Calculated properties

ZnAuSb₂ [Cm] was studied in r2SCAN meta-GGA, where its minimum Au–Zn interatomic distance equals 2.60 Å, its minimum Zn–Sb interatomic distance equals 2.62 Å and its minimum Au–Sb interatomic distance equals 2.71 Å. Pt₂MnHf₈ [C2/m] was studied in r2SCAN meta-GGA, where its minimum Hf–Mn interatomic distance equals 2.52 Å and its minimum Hf–Pt interatomic distance equals 2.60 Å. Within r2SCAN meta-GGA, Hf4FeNiP2 [Pm] is found to have a formation enthalpy of -0.91 eV atom⁻¹. Na₃VS₃O₁₂ [P-1] was studied in r2SCAN+U, where its mh* along [111] equals 4.8 mₑ. Within r2SCAN meta-GGA, Ga₃CuIr₄Y₂ [P-4m2] is found to have an ε2^inter(3 eV) of 15 and an ε2^inter(5 eV) of 6.4. Within r2SCAN meta-GGA, Pd3Pt2Zn3 [Immm] is found to have an elastic shear modulus of 46.6 GPa, an elastic modulus of 129 GPa, a ν of 0.38, a mass density of 13 g/cc, a bulk modulus of elasticity of 179 GPa and a universal anisotropy index A^U of 3.2. Within r2SCAN meta-GGA, Zn₂Rh₃Ca [P6/mmm] is found to have an ε2^inter(0.5 eV) of 45, an ε2^inter(0.75 eV) of 93, an ε2^inter(1 eV) of 74, an ε2^inter(1.25 eV) of 42, an ε2^inter(1.5 eV) of 30 and an ε2^inter(2 eV) of 19. Cu2InF8 [I422] was studied in r2SCAN meta-GGA, where its perceptual lightness L* equals 35, its a* equals -2, its color parameter b* equals -1 and its CIELAB chroma C* equals 2.